Computed values

Q: What does DFT-PBEsol give for rhombohedral Cr3MnSi4 (chromium manganese silicide) [R3] (remark: doubtful)?
A: The max. atomic spin moment m_s is 0.585 μ_B.

Q: What does DFT-PBEsol give for 3C-carborundum [F-43m]?
A: The hole effective mass (harmonic mean over directions) is 0.491 m_0.
Experimentally, SiC (F-43m) has a hole mass of 0.45 m_e (3C).